Simulation summary

BaZrAsPO$_{8}$ (space group Cm, monoclinic) was studied in PBEsol (remark: doubtful), where its electron effective mass equals 1.60 m_e.
Within PBEsol, ordered Mg$_{0.125}$Cd$_{0.25}$Zn$_{0.625}$O (space group P3m1, trigonal) (remark: doubtful: the gap is so narrow that the bands may be inverted) is found to have an electron effective mass of 0.10 m_e.
Ga3BP4 (space group Amm2) was studied in PBEsol (remark: doubtful), where its electron effective mass equals 0.38 m_e.
Within PBEsol, YMoN$_{3}$ (space group Ama2, orthorhombic) (remark: doubtful) is found to have an electron effective mass of 0.65 m_e.
Within r²SCAN+D3(BJ)-ATM, ordered RbCuS$_{0.5}$Se$_{0.5}$ (space group Amm2, orthorhombic) is found to have an electron effective mass of 0.37 m_e.
Ge$_{2}$Bi$_{2}$S$_{5}$ (space group P$\bar{3}$m1, trigonal) was studied in HLE16, where its electron effective mass equals 0.31 m_e.
Within HSE06, LiYTe$_{2}$ (space group P3m1, trigonal) is found to have an electron effective mass of 0.61 m_e.
HgZn2S3 (space group P63mc) was studied in HSE06, where its electron effective mass equals 0.16 m_e.
ZrPbO$_{4}$ (space group I4$_{1}$md, tetragonal) was studied in r²SCAN+rVV10, where its electron effective mass equals 0.29 m_e.
Within LDA, Cs2KBr3 (space group P-3m1) is found to have an electron effective mass of 0.34 m_e.
Within PBEsol, tetragonal LiYO$_{2}$ is found to have an electron effective mass of 0.48 m_e.
Bi$_{2}$S$_{2}$Se (space group R3m, rhombohedral) was studied in r²SCAN+rVV10, where its electron effective mass equals 0.20 m_e.
Within r2SCAN, ordered Hg$_{0.4}$Cd$_{0.6}$S$_{0.2}$Se$_{0.8}$ (space group Imm2, orthorhombic) (remark: doubtful: the gap is so narrow that the bands may be inverted) is found to have an electron effective mass of 0.04 m_e.
monoclinic MgCd2AsClI2 (space group #6) was studied in HSE06, where its electron effective mass equals 0.24 m_e.
Within r2SCAN, Cs$_{4}$TlBr$_{5}$ (space group I4, tetragonal) (remark: doubtful) is found to have an electron effective mass of 0.77 m_e.
MgSc2O4 (space group Imma) was studied in r²SCAN+D3(BJ)-ATM, where its electron effective mass equals 1.03 m_e.